First-principles data

DFT-HSE06 predicts that LaZn4 (space group I4/mmm) (on the lattice of LaAu4) has a density of states within about 0.2 eV of the Fermi level of 0.279 states/eV per atom.